Calculated properties

1. B3 MgSe, (111) in-plane biaxial strain of +2.25%: PBEsol+D3(BJ) volume 26 Å³ per atom
2. rhombohedral MgCdSeTe (R3m, no. 160): rMS-RPBEl volume 32 Å³ per atom
3. orthorhombic CsRb3Sr2Ca2As4 (Fmm2, no. 42): r²SCAN volume 38 Å³ per atom
4. orthorhombic AlGa3N2AsSb (Pmm2, no. 25): HSE volume 17 Å³ per atom
5. tetragonal La2W4Si3GeC2 (I4mm, no. 107): MS1 volume 16 Å³ per atom
6. trigonal Ga4As3Sb (P3m1, no. 156): r²SCAN volume 24 Å³ per atom
7. stannite-type Cu2HgSiTe4: PET-OMat-S (machine-learned potential) volume 29 Å³ per atom
8. monoclinic Y2Ni2CSi2 (C2/m, no. 12), under 1.5 GPa pressure: PET-OMat-S (machine-learned potential) volume 15 Å³ per atom